Calculated properties

Zr2Zn3Ga [Pmm2, #25]
functional: DFT (PBEsol)
density of states N(E) averaged over approximately EF ± 0.2 eV: 0.518 states/eV per atom

BaPtGa [P63/mmc, #194]
functional: SevenNet-l3i5 (machine-learned potential)
volume per atom: 27.7 Å3/atom

TiPdNiGa [F-43m, #216]
functional: HSE12s
theoretical band-gap energy: 0.00 eV

BaAl3Si [I4mm, #107]
functional: SCAN
volume per atom: 22.3 Å3/atom